Relaxed structures from a DFT study of CH2CHCH adsorbed on Al/Cu-terminated η2-CuAl(001) (axes b < c < a)

They can include metastable forms and reference structures, such as a clean host or a free molecule. Learned potentials proposed many of the starting structures, and made any amorphous part.

A slab (Al60C3Cu55H4), relaxed in rev-vdW-DF2 with the first 80 atoms held:
122
Lattice="11.861 0 0 -5.7262 10.3872 0 0 0 27.5" pbc="T T F"
Al 3.222 1.439 6
Cu 5.719 1.651 6.026
Al -0.295 3.516 6
Cu 2.202 3.728 6.026
Al 8.048 5.594 6
Cu -1.315 5.806 6.026
Al 4.531 7.671 6
Cu 7.028 7.883 6.026
Al 1.013 9.749 6
Cu 3.511 9.961 6.026
Al 8.217 1.863 6.053
Al 4.699 3.94 6.053
Al 1.182 6.018 6.053
Al -2.335 8.095 6.053
Al 6.008 10.173 6.053
Cu 1.074 1.818 7.314
Cu 9.417 3.895 7.314
Cu 5.9 5.973 7.314
Cu 2.382 8.05 7.314
Cu -1.135 10.128 7.314
Cu 10.333 1.429 7.399
Cu 6.815 3.507 7.399
Cu 3.298 5.584 7.399
Cu -0.219 7.662 7.399
Cu -3.737 9.739 7.399
Al 5.745 1.694 8.638
Al 2.228 3.772 8.638
Al -1.29 5.849 8.638
Al 7.054 7.926 8.638
Al 3.536 10.004 8.638
Al 2.954 0.985 8.86
Al -0.563 3.063 8.86
Al 7.78 5.14 8.86
Al 4.263 7.217 8.86
Al 0.745 9.295 8.86
Al 0.163 0.276 9.083
Al 8.507 2.353 9.083
Al 4.989 4.431 9.083
Al 1.472 6.508 9.083
Al -2.046 8.586 9.083
Cu 7.436 0.541 10.321
Cu 3.919 2.618 10.321
Cu 0.401 4.696 10.321
Cu -3.116 6.773 10.321
Cu 5.227 8.851 10.321
Cu 4.834 0.152 10.406
Cu 1.317 2.229 10.406
Cu -2.201 4.307 10.406
Cu 6.143 6.384 10.406
Cu 2.625 8.462 10.406
Al 9.552 0.107 11.668
Cu 0.189 0.319 11.694
Al 2.686 0.531 11.72
Al 6.035 2.185 11.668
Cu 8.532 2.397 11.694
Al -0.832 2.608 11.72
Al 2.517 4.262 11.668
Cu 5.015 4.474 11.694
Al 7.512 4.686 11.72
Al -1 6.34 11.668
Cu 1.497 6.551 11.694
Al 3.995 6.763 11.72
Al -4.518 8.417 11.668
Cu -2.02 8.629 11.694
Al 0.477 8.841 11.72
Cu 7.404 0.486 12.982
Cu 3.886 2.564 12.982
Cu 0.369 4.641 12.982
Cu -3.148 6.718 12.982
Cu 5.195 8.796 12.982
Cu 4.802 0.097 13.067
Cu 1.284 2.175 13.067
Cu -2.233 4.252 13.067
Cu 6.111 6.33 13.067
Cu 2.593 8.407 13.067
Al 0.214 0.362 14.305
Al 8.557 2.44 14.305
Al 5.04 4.517 14.305
Al 1.523 6.595 14.305
Al -1.995 8.672 14.305
Al -1.237 5.919 14.53
Al 7.09 7.988 14.531
Al 3.574 10.085 14.54
Al 5.806 1.703 14.573
Al 2.197 3.802 14.602
Al 2.958 0.977 14.656
Al 4.301 7.28 14.725
Al 0.807 9.314 14.748
Al -0.571 3.139 14.771
Al 7.809 5.19 14.76
Cu 4.155 2.983 15.945
Cu 3.234 5.473 15.963
Cu 10.274 1.304 16.089
Cu 6.697 3.39 16.065
Cu -0.319 7.532 16.072
Cu -3.833 9.591 16.056
Cu 7.684 1.024 16.233
Cu -2.88 7.202 16.193
Cu 5.485 9.295 16.18
Cu 0.726 5.139 16.274
Al 0.634 1.043 17.129
Cu 3.035 1.164 17.1
Al 8.943 3.081 17.112
Al 1.89 7.25 17.09
Al -1.608 9.373 17.088
Cu 4.335 7.358 17.219
Cu 0.813 9.508 17.241
Cu -0.382 3.241 17.292
Cu 7.809 5.262 17.283
Al -1.523 5.457 17.297
Al 6.759 7.458 17.27
Al 3.298 9.629 17.308
Al 5.221 4.953 17.385
Al 5.532 1.502 17.557
Al 2.29 3.532 17.631
C 3.651 4.237 18.985
H 3.483 5.27 19.332
C 5.216 2.247 19.453
C 4.791 3.652 19.53
H 4.402 1.57 19.763
H 6.101 2.052 20.077
H 5.454 4.307 20.119

A slab (Al60C3Cu55H4), relaxed in rev-vdW-DF2 with the first 80 atoms held:
122
Lattice="11.861 0 0 -5.7262 10.3872 0 0 0 27.5" pbc="T T F"
Al 3.222 1.439 6
Cu 5.719 1.651 6.026
Al -0.295 3.516 6
Cu 2.202 3.728 6.026
Al 8.048 5.594 6
Cu -1.315 5.806 6.026
Al 4.531 7.671 6
Cu 7.028 7.883 6.026
Al 1.013 9.749 6
Cu 3.511 9.961 6.026
Al 8.217 1.863 6.053
Al 4.699 3.94 6.053
Al 1.182 6.018 6.053
Al -2.335 8.095 6.053
Al 6.008 10.173 6.053
Cu 1.074 1.818 7.314
Cu 9.417 3.895 7.314
Cu 5.9 5.973 7.314
Cu 2.382 8.05 7.314
Cu -1.135 10.128 7.314
Cu 10.333 1.429 7.399
Cu 6.815 3.507 7.399
Cu 3.298 5.584 7.399
Cu -0.219 7.662 7.399
Cu -3.737 9.739 7.399
Al 5.745 1.694 8.638
Al 2.228 3.772 8.638
Al -1.29 5.849 8.638
Al 7.054 7.926 8.638
Al 3.536 10.004 8.638
Al 2.954 0.985 8.86
Al -0.563 3.063 8.86
Al 7.78 5.14 8.86
Al 4.263 7.217 8.86
Al 0.745 9.295 8.86
Al 0.163 0.276 9.083
Al 8.507 2.353 9.083
Al 4.989 4.431 9.083
Al 1.472 6.508 9.083
Al -2.046 8.586 9.083
Cu 7.436 0.541 10.321
Cu 3.919 2.618 10.321
Cu 0.401 4.696 10.321
Cu -3.116 6.773 10.321
Cu 5.227 8.851 10.321
Cu 4.834 0.152 10.406
Cu 1.317 2.229 10.406
Cu -2.201 4.307 10.406
Cu 6.143 6.384 10.406
Cu 2.625 8.462 10.406
Al 9.552 0.107 11.668
Cu 0.189 0.319 11.694
Al 2.686 0.531 11.72
Al 6.035 2.185 11.668
Cu 8.532 2.397 11.694
Al -0.832 2.608 11.72
Al 2.517 4.262 11.668
Cu 5.015 4.474 11.694
Al 7.512 4.686 11.72
Al -1 6.34 11.668
Cu 1.497 6.551 11.694
Al 3.995 6.763 11.72
Al -4.518 8.417 11.668
Cu -2.02 8.629 11.694
Al 0.477 8.841 11.72
Cu 7.404 0.486 12.982
Cu 3.886 2.564 12.982
Cu 0.369 4.641 12.982
Cu -3.148 6.718 12.982
Cu 5.195 8.796 12.982
Cu 4.802 0.097 13.067
Cu 1.284 2.175 13.067
Cu -2.233 4.252 13.067
Cu 6.111 6.33 13.067
Cu 2.593 8.407 13.067
Al 0.214 0.362 14.305
Al 8.557 2.44 14.305
Al 5.04 4.517 14.305
Al 1.523 6.595 14.305
Al -1.995 8.672 14.305
Al 5.786 1.762 14.534
Al 2.264 3.841 14.524
Al 3.59 10.077 14.532
Al -1.237 5.876 14.561
Al 7.053 7.973 14.583
Al -0.505 3.092 14.743
Al 4.252 7.282 14.731
Al 0.784 9.355 14.747
Al 2.988 1.03 14.759
Al 7.797 5.191 14.794
Cu 3.203 5.455 16.049
Cu -2.863 7.163 16.03
Cu -0.289 7.538 16.027
Cu 10.252 1.306 16.071
Cu 6.734 3.363 16.076
Cu -3.814 9.593 16.094
Cu 7.71 0.991 16.187
Cu 4.171 3.063 16.166
Cu 0.655 5.162 16.195
Cu 5.524 9.309 16.238
Al 5.422 5.207 17.03
Al 0.59 1.03 17.116
Al 8.965 3.142 17.114
Al 1.911 7.245 17.108
Al -1.609 9.315 17.071
Cu -0.472 3.262 17.24
Cu 4.39 7.389 17.215
Cu 3.05 1.158 17.263
Al 5.526 1.329 17.311
Al 1.998 3.415 17.31
Cu 7.856 5.305 17.322
Cu 0.843 9.462 17.257
Al 3.324 9.623 17.311
Al -1.429 5.606 17.538
Al 6.942 7.679 17.539
C 7.481 6.573 19.109
H -1.681 7.531 19.23
C -1.81 6.445 19.36
C -3.2 6.049 19.623
H 6.586 6.154 19.597
H -1.118 6.082 20.132
H 8.552 5.224 20.342

A slab (Al60C3Cu55H4), relaxed in rev-vdW-DF2 with the first 80 atoms held:
122
Lattice="11.861 0 0 -5.7262 10.3872 0 0 0 27.5" pbc="T T F"
Al 3.222 1.439 6
Cu 5.719 1.651 6.026
Al -0.295 3.516 6
Cu 2.202 3.728 6.026
Al 8.048 5.594 6
Cu -1.315 5.806 6.026
Al 4.531 7.671 6
Cu 7.028 7.883 6.026
Al 1.013 9.749 6
Cu 3.511 9.961 6.026
Al 8.217 1.863 6.053
Al 4.699 3.94 6.053
Al 1.182 6.018 6.053
Al -2.335 8.095 6.053
Al 6.008 10.173 6.053
Cu 1.074 1.818 7.314
Cu 9.417 3.895 7.314
Cu 5.9 5.973 7.314
Cu 2.382 8.05 7.314
Cu -1.135 10.128 7.314
Cu 10.333 1.429 7.399
Cu 6.815 3.507 7.399
Cu 3.298 5.584 7.399
Cu -0.219 7.662 7.399
Cu -3.737 9.739 7.399
Al 5.745 1.694 8.638
Al 2.228 3.772 8.638
Al -1.29 5.849 8.638
Al 7.054 7.926 8.638
Al 3.536 10.004 8.638
Al 2.954 0.985 8.86
Al -0.563 3.063 8.86
Al 7.78 5.14 8.86
Al 4.263 7.217 8.86
Al 0.745 9.295 8.86
Al 0.163 0.276 9.083
Al 8.507 2.353 9.083
Al 4.989 4.431 9.083
Al 1.472 6.508 9.083
Al -2.046 8.586 9.083
Cu 7.436 0.541 10.321
Cu 3.919 2.618 10.321
Cu 0.401 4.696 10.321
Cu -3.116 6.773 10.321
Cu 5.227 8.851 10.321
Cu 4.834 0.152 10.406
Cu 1.317 2.229 10.406
Cu -2.201 4.307 10.406
Cu 6.143 6.384 10.406
Cu 2.625 8.462 10.406
Al 9.552 0.107 11.668
Cu 0.189 0.319 11.694
Al 2.686 0.531 11.72
Al 6.035 2.185 11.668
Cu 8.532 2.397 11.694
Al -0.832 2.608 11.72
Al 2.517 4.262 11.668
Cu 5.015 4.474 11.694
Al 7.512 4.686 11.72
Al -1 6.34 11.668
Cu 1.497 6.551 11.694
Al 3.995 6.763 11.72
Al -4.518 8.417 11.668
Cu -2.02 8.629 11.694
Al 0.477 8.841 11.72
Cu 7.404 0.486 12.982
Cu 3.886 2.564 12.982
Cu 0.369 4.641 12.982
Cu -3.148 6.718 12.982
Cu 5.195 8.796 12.982
Cu 4.802 0.097 13.067
Cu 1.284 2.175 13.067
Cu -2.233 4.252 13.067
Cu 6.111 6.33 13.067
Cu 2.593 8.407 13.067
Al 0.214 0.362 14.305
Al 8.557 2.44 14.305
Al 5.04 4.517 14.305
Al 1.523 6.595 14.305
Al -1.995 8.672 14.305
Al 2.28 3.842 14.526
Al -1.252 5.91 14.527
Al 7.089 8.005 14.538
Al 5.731 1.736 14.577
Al 3.604 10.02 14.571
Al 7.818 5.198 14.721
Al 4.317 7.238 14.746
Al 0.746 9.299 14.672
Al 2.968 1.061 14.779
Al -0.536 3.106 14.757
Cu 7.683 0.897 15.955
Cu 6.761 3.392 15.967
Cu 10.193 1.326 16.078
Cu 3.204 5.446 16.075
Cu -0.315 7.511 16.055
Cu -3.805 9.617 16.08
Cu 0.638 5.123 16.187
Cu -2.861 7.218 16.171
Cu 5.461 9.327 16.226
Cu 4.243 3.054 16.267
Al 0.587 1.005 17.103
Al 5.413 5.151 17.105
Al 1.899 7.272 17.104
Al -1.59 9.34 17.114
Cu 0.815 9.457 17.125
Cu 7.845 5.298 17.205
Cu 4.335 7.407 17.238
Cu 3.134 1.16 17.296
Cu -0.533 3.186 17.275
Al 1.992 3.379 17.292
Al -1.596 5.364 17.255
Al 6.814 7.559 17.306
Al 8.698 2.891 17.526
Al 5.849 1.448 17.55
Al 3.284 9.743 17.559
C 7.586 2.16 19.05
H 9.986 0.761 19.324
C 9.061 0.183 19.488
H 6.848 2.822 19.538
C 7.915 1.012 19.763
H 3.498 9.753 20.201
H 7.229 0.656 20.547
